When the reaction WF6 → WF5* + F* (opening one of the surface's Si-O bonds) on amorphous SiO2 with 4.1 OH per nm² (1.45 nm² cell, gas at 10 Pa) is calculated with transition-state theory on ωB97M-V//r2SCAN+rVV10 (remark: r2SCAN+rVV10 missed its lab check on sticking probabilities; one patch of a glass that a learned potential made; the product can fall back, so it assumes a further step that takes 1 s; the slab has a lower form; with estimated vibrations), the log10(r$_{net}$ / s⁻¹) per site at 150 °C, competing reactions neglected is -5.1, the log10(r$_{net}$ / s⁻¹) per site at 250 °C, competing reactions neglected is -4.6, the log10(r$_{net}$ / s⁻¹) per site at 350 °C, competing reactions neglected is -5.8 and the log10(r$_{net}$ / s⁻¹) per site at 450 °C, competing reactions neglected is -7.0. When the reaction [C6H5N]H* + SiH3(NiPr2) → [C6H5N]SiH3* + HNiPr2 (SiH3(NiPr2) = (diisopropylamino)silane) at a full inhibitor layer of aniline (bound by aniline → C6H6N* + ½ H2; 5.4 per nm²), less one molecule per cell, on bare (111) face of copper (A = 1.48 nm², P = 10 Pa) is calculated with transition-state theory on r2SCAN+rVV10 (remark: not checked against measurements; a higher saddle may lie on the way; an unconfirmed saddle; other bonds change too; with estimated vibrations), the log10(r$_{net}$ / s⁻¹) per site at 150 °C, competing reactions neglected is -17.1, the log10(r$_{net}$ / s⁻¹) per site at 250 °C, competing reactions neglected is -14.1 and the log10(r$_{net}$ / s⁻¹) per site at 350 °C, competing reactions neglected is -12.0. When the reaction N-H* + Hf(NMe2)4 → N-Hf(NMe2)3* + HNMe2 (Hf(NMe2)4 = tetrakis(dimethylamido)hafnium) at a full inhibitor layer of dichlorodimethylsilane (bound by SiMe2Cl2 + H* → SiC2H6Cl* + HCl; 2.6 per nm²) on a-Si$_{3}$N$_{4}$ with 4.3 NH$_{2}$/nm² and 4.3 NH/nm² (A = 1.16 nm², P = 10 Pa) is calculated with transition-state theory on rev-vdW-DF2//r2SCAN+rVV10 (remark: not checked against measurements; its edge-sharing tetrahedra may be unusually reactive; one patch of a glass that a learned potential made; the slab has a lower form; with estimated vibrations), the log10(r$_{net}$ / s⁻¹) per site at 150 °C, competing reactions neglected is -22.3, the log10(r$_{net}$ / s⁻¹) per site at 250 °C, competing reactions neglected is -19.2 and the log10(r$_{net}$ / s⁻¹) per site at 350 °C, competing reactions neglected is -17.1. We ran transition-state theory on rev-vdW-DF2//r2SCAN+rVV10 on the reaction [C4H10N]* + HfCl4 → Cl* + [C4H10N]HfCl3 at a full inhibitor layer of butylamine (bound by BuNH2 + OH* → C4H10N* + H2O; 4.2 per nm²) on amorphous HfO$_{2}$ surface with an OH density of 6.7 nm⁻² (A = 1.19 nm², P = 10 Pa) (remark: not checked against measurements; one patch of a glass that a learned potential made; with estimated vibrations) and found that its log10(r$_{net}$ / s⁻¹) per site at 150 °C, competing reactions neglected is -5.6, its log10(r$_{net}$ / s⁻¹) per site at 250 °C, competing reactions neglected is -4.9 and its log10(r$_{net}$ / s⁻¹) per site at 350 °C, competing reactions neglected is -4.3. We ran transition-state theory on r2SCAN+rVV10 on the reaction Hf(OtBu)4 → Hf(OtBu)3* + OtBu* (Hf(OtBu)4 = tetrakis(tert-butoxo)hafnium) at a full inhibitor layer of acetic acid (bound by AcOH → C2H3O2* + ½ H2; 7.4 per nm²), less one molecule per cell, on bare (110) face of tungsten (A = 1.48 nm², P = 10 Pa) (remark: not checked against measurements; from a constrained structure, not a true saddle; the final products' energy is unknown; the inhibitors move aside, over an unknown barrier; with estimated vibrations) and found that its log10(r$_{net}$ / s⁻¹) per site at 150 °C, competing reactions neglected is -63.3, its log10(r$_{net}$ / s⁻¹) per site at 250 °C, competing reactions neglected is -52.6 and its log10(r$_{net}$ / s⁻¹) per site at 350 °C, competing reactions neglected is -45.3. When the reaction MoCl5 → MoCl4* + Cl* at a full inhibitor layer of (dimethylamino)trimethylsilane (bound by SiMe3(NMe2) → SiC4H12N* + CH3*; 0.9 per nm²) on bare a-Al$_{2}$O$_{3}$ (A = 1.11 nm², P = 10 Pa) is calculated with transition-state theory on r2SCAN+rVV10 (remark: not checked against measurements; an unconfirmed saddle; one patch of a glass that a learned potential made; the product can fall back, so it assumes a further step that takes 1 s; with estimated vibrations), the log10(r$_{net}$ / s⁻¹) per site at 250 °C, competing reactions neglected is 0.4, the log10(r$_{net}$ / s⁻¹) per site at 400 °C, competing reactions neglected is -2.8 and the log10(r$_{net}$ / s⁻¹) per site at 550 °C, competing reactions neglected is -4.9. We ran transition-state theory on rev-vdW-DF2//r2SCAN+rVV10 on the reaction MoOF4 → MoOF3* + F* on clean TiN(100) surface (A = 1.16 nm², P = 10 Pa) (remark: this method missed its lab check on sticking probabilities; the product can fall back, so it assumes a further step that takes 1 s) and found that its log10(r$_{net}$ / s⁻¹) per site at 150 °C, competing reactions neglected is 1.6, its log10(r$_{net}$ / s⁻¹) per site at 250 °C, competing reactions neglected is 3.2, its log10(r$_{net}$ / s⁻¹) per site at 350 °C, competing reactions neglected is 2.8 and its log10(r$_{net}$ / s⁻¹) per site at 450 °C, competing reactions neglected is 2.4. When the reaction Ru(EtCp)2 → C14H17Ru* + H* (by C-H scission; Ru(EtCp)2 = bis(ethylcyclopentadienyl)ruthenium) at a full inhibitor layer of butanethiol (bound by BuSH + OH* → C4H9S* + H2O; 5.7 per nm²), less one molecule per cell, on wurtzite CoO(0001) with 5.7 bridging OH per nm² (a model of native cobalt oxide) (A = 1.40 nm², P = 10 Pa) is calculated with transition-state theory on r2SCAN+rVV10 (remark: not checked against measurements; from a constrained structure, not a true saddle; the final products' energy is unknown; with estimated vibrations), the log10(r$_{net}$ / s⁻¹) per site at 150 °C, competing reactions neglected is -31.3, the log10(r$_{net}$ / s⁻¹) per site at 250 °C, competing reactions neglected is -25.5 and the log10(r$_{net}$ / s⁻¹) per site at 350 °C, competing reactions neglected is -21.6. When the reaction Ru(EtCp)2 → Ru(EtCp)* + EtCp* (Ru(EtCp)2 = bis(ethylcyclopentadienyl)ruthenium) at a full inhibitor layer of butanethiol (bound by BuSH → C4H9S* + ½ H2; 6.1 per nm²) on bare (0001) face of cobalt (A = 1.47 nm², P = 10 Pa) is calculated with transition-state theory on optB88-vdW//r2SCAN+rVV10 (remark: not checked against measurements; a surface atom is drawn up, over an unknown barrier; from a constrained structure, not a true saddle; the final products' energy is unknown; the top may be a constrained point on the way into the layer; with estimated vibrations), the log10(r$_{net}$ / s⁻¹) per site at 150 °C, competing reactions neglected is -48.4, the log10(r$_{net}$ / s⁻¹) per site at 250 °C, competing reactions neglected is -39.4 and the log10(r$_{net}$ / s⁻¹) per site at 350 °C, competing reactions neglected is -33.2. When the reaction BuSH → SBu* + H* (by S-H scission, opening one of the surface's Si-Si bonds; BuSH = butanethiol) on Cl-terminated Si(100)-(2×1), one Cl per surface dimer atom (A = 1.18 nm², P = 10 Pa) is calculated with transition-state theory on optB88-vdW//r2SCAN+rVV10 (remark: r2SCAN+rVV10 missed its lab check on sticking probabilities; the product can fall back, so it assumes a further step that takes 1 s; with estimated vibrations), the log10(r$_{net}$ / s⁻¹) per site at 150 °C, competing reactions neglected is -14.3, the log10(r$_{net}$ / s⁻¹) per site at 250 °C, competing reactions neglected is -14.1, the log10(r$_{net}$ / s⁻¹) per site at 350 °C, competing reactions neglected is -14.1 and the log10(r$_{net}$ / s⁻¹) per site at 450 °C, competing reactions neglected is -14.2. We ran transition-state theory on rev-vdW-DF2//r2SCAN+rVV10 on the reaction SiMe(NMe2)3 → C7H20N3Si* + H* (by C-H scission; SiMe(NMe2)3 = tris(dimethylamino)(methyl)silane) on bare (110) face of molybdenum (A = 1.12 nm², P = 10 Pa) (remark: this method missed its lab check on sticking probabilities; assumes that the H is carried off; with estimated vibrations) and found that its log10(r$_{net}$ / s⁻¹) per site at 150 °C, competing reactions neglected is 4.3, its log10(r$_{net}$ / s⁻¹) per site at 250 °C, competing reactions neglected is 4.2, its log10(r$_{net}$ / s⁻¹) per site at 350 °C, competing reactions neglected is 3.9 and its log10(r$_{net}$ / s⁻¹) per site at 450 °C, competing reactions neglected is 2.9. We ran transition-state theory on r2SCAN+rVV10 on the reaction [C5H14NSi]* + Ru(EtCp)(dmpd) → dmpd* + [C5H14NSi]Ru(EtCp)* (Ru(EtCp)(dmpd) = (2,4-dimethylpentadienyl)(ethylcyclopentadienyl)ruthenium) at a full inhibitor layer of (dimethylamino)trimethylsilane (bound by SiMe3(NMe2) → SiC5H14N* + ½ H2; 1.9 per nm²) on bare Ru(0001) (1.57 nm² cell, gas at 10 Pa) (remark: not checked against measurements; from a constrained structure, not a true saddle; the final products' energy is unknown; with estimated vibrations) and found that its log10(r$_{net}$ / s⁻¹) per site at 150 °C, competing reactions neglected is -47.3, its log10(r$_{net}$ / s⁻¹) per site at 250 °C, competing reactions neglected is -38.5 and its log10(r$_{net}$ / s⁻¹) per site at 350 °C, competing reactions neglected is -32.4.